Computed values

Within rev-vdW-DF2, cyclo[C(C)CCC(C)CHCH](ads) on Ru(101̄5) is found to have a shortest bond from adsorbate C to surface Ru of 2.04 Å and a longest C-C bond length within the adsorbate of 1.48 Å.